Computed values

We ran ωB97M-V/C-PCM//B3LYP-D4 on As(OH)2(OAs(OH)2) + H2O → 2 As(OH)3 in water (undissociated solutes at 1 mol L⁻¹ in pure water, no explicit solvent molecules) (remark: checked against only a few measurements) and found that its free-energy change ΔG from reactants to products at 25 °C is -9.1 kJ mol⁻¹.